{"formula": "Σ3 (112)[1-10] symmetric tilt grain boundary of CsCl-structured RuAl with substitutional Mg on Ru sites", "case": "solute concentration per unit boundary area: 2.29 nm⁻²", "xc": "r2SCAN", "remark": "the solute changed the boundary's structure", "shortest Mg-Ru contact [Å]": 2.59, "shortest Mg-Al contact [Å]": 2.66, "Bader charge qB of the Mg impurity [e]": 1.58, "GB expansion along the plane normal, referenced to the clean GB [Å]": 0.05}